DFT results

Q: What does r2SCAN+rVV10 give for Hf<sub>3</sub>NiGe<sub>2</sub> (Pnma, #62)?
A: The calculated band-gap energy is 0.00 eV.

Q: What does LDA give for a (100) slab of CaZn<sub>2</sub>AlSi (Imm2, #44) (12.0 Å thick film)?
A: The calculated band-gap energy is 0.00 eV.

Q: What does r2SCAN+rVV10 give for the (11-20) surface of Hf2PdNi3Al2 (P3m1) (4.1 Å film)?
A: The calculated band-gap energy is 0.00 eV.

Q: What does r²SCAN give for a (110) slab of CdSnBi<sub>2</sub> (I-42d, #122) (7.1 Å thick film) (remark: doubtful: the gap is so narrow that the bands may be crossed or inverted)?
A: The calculated band-gap energy is 0.05 eV.

Task: estimate the PBEsol+D3(BJ) result for a two-dimensional structure of SbSe<sub>2</sub> (R-3m, #166) (4 ML).
Answer: calculated band-gap energy 0.00 eV

Q: What does HSE06 give for VGeO<sub>4</sub> (I4<sub>1</sub>md, #109)?
A: The calculated band-gap energy is 2.79 eV.

Q: What does HSE06+D3(BJ) give for a two-dimensional structure of Sn<sub>2</sub>Se<sub>3</sub> (P-3m1, #164) (2 ML)?
A: The calculated band-gap energy is 0.00 eV.

Q: What does HSE06 give for a (010) slab of Ag<sub>2</sub>NiGaF<sub>8</sub> (Cmmm, #65) (3.7 Å thick film) (remark: doubtful)?
A: The calculated band-gap energy is 0.26 eV.

Task: estimate the r2SCAN+D4 result for AuAlClBr3 (P1).
Answer: calculated band-gap energy 2.81 eV

Task: estimate the r²SCAN result for SrAu<sub>2</sub>Ge<sub>2</sub> (P4/nmm, #129).
Answer: calculated band-gap energy 0.00 eV

Task: estimate the vdW-DF-cx result for a (100) slab of CaCu<sub>4</sub>Zn<sub>4</sub> (I4/m, #87) (8.2 Å thick film).
Answer: calculated band-gap energy 0.00 eV

Q: What does r2SCAN-L give for CrPd<sub>3</sub> (Pm-3m, #221)?
A: The calculated band-gap energy is 0.00 eV.

Task: estimate the PBEsol result for a (100) slab of BaPt<sub>2</sub>Ga<sub>2</sub> (P4/nmm, #129) (8.9 Å thick film).
Answer: calculated band-gap energy 0.00 eV

Q: What does HSE06 give for a (11-20) slab of ordered In<sub>0.5</sub>Ga<sub>0.5</sub>S<sub>0.25</sub>Te<sub>0.75</sub> (R3m, #160) (10.4 Å thick film)?
A: The calculated band-gap energy is 0.00 eV.

Q: What does HSE06 give for a (11-20) slab of ordered CaZnSi<sub>0.5</sub>Ge<sub>0.5</sub> (P-6m2, #187) (8.4 Å thick film)?
A: The calculated band-gap energy is 0.69 eV.

Q: What does r2SCAN+rVV10 give for the (010) surface of MgLu2TiO6 (P21/c) (11.1 Å film)?
A: The calculated band-gap energy is 3.45 eV.